Computed values

- Ru2Al3 (I4/mmm), Al migration by the vacancy mechanism, self-diffusion, rich limits set by the pure elements or spontaneous vacancies, ignoring other compounds: RPBE on r²SCAN geometries (remark: the same calculation in r2SCAN missed its lab check; an upper bound; diffusion in real samples may be far faster) activation energy of diffusion with equilibrium vacancies, Ru-rich 2.54 eV, activation energy of diffusion with equilibrium vacancies, Al-rich 3.66 eV